First-principles data

reaction MoO2(acac)2* + O* → MoO2(CH3C(O)CC(CH3)O)(acac)* + OH* on Mo(110), acac: acetylacetonate by harmonic transition-state theory on r2SCAN+rVV10//rev-vdW-DF2 (remark: the same calculation in rev-vdW-DF2 missed its lab check on barriers; close to its periodic image, so may depend on the cell's size) → log10 of the backward rate constant in site⁻¹ s⁻¹ at 300 °C and unit coverages 1.7